Computed values

compound  system  theory  remark  vertical level above valence band of Si0.5Ge0.5 (charge -2 to -1) [eV]  relaxation energy after the vertical transition (charge -2 to -1) [eV]  mass-weighted displacement ΔQ between the charge states (-1/-2) [amu^½ Å]
an O vacancy near the interface of SiO2 on relaxed Si0.5Ge0.5(001)  0.0 Å into the amorphous SiO2 from interface 1, at a site bonded to 2 Si  HSE06  one site in one model; one charge is only metastable; this method missed its lab check  0.74  0.44  2.5